Computed values

Calculations on CuCd2GaTe4 (space group I-42m) with r2SCAN+rVV10 yield a ΔHf of -0.39 eV atom⁻¹.
With DFT (r2SCAN), we obtain for wurtzite BP (space group P63mc) a calculated Kane energy EP of the lowest direct interband transition of 0.89 eV.
With BEEF-vdW, we obtain for Ge2C (space group P42/ncm) a magnetization M of 0.00 μB/atom.
With r2SCAN+rVV10, from the Fermi surface, we obtain for Cs2Pd3Bi3 (space group P-6m2) a mean plasma frequency of 2.67 eV.
Calculations on TlAuI2 (space group R-3m) with r2SCAN+rVV10 yield a crystal density of 7.71 g/cm^3 and a cohesive energy Ec of 2.55 eV atom⁻¹.
Calculations on RuSeS (space group P213) with DFT (r2SCAN) yield a volume per atom of 16.3 A^3/atom.
With DFT (r2SCAN), we obtain for BaCeCl3F3 (space group P-6) a magnetization M of 0.00 μB/atom.
Calculations on Ba2SrO3 (space group Immm) with hybrid DFT (HSE06) yield a calculated energy gap of 3.50 eV.